Simulation summary

| Crystal | Symmetry | Method | Calculated band-gap energy [eV] |
|---|---|---|---|
| Mn₃ZrSb₈ | R-3 | r2SCAN | 0.00 |
| CaCoH3 | Pm-3m | r2SCAN | 1.97 |
| ZnRb₂Sb₂Te₅ | Pnnm | HSEsol | 1.03 |
| HfBa₃O₅ | Immm | r2SCAN | 3.00 |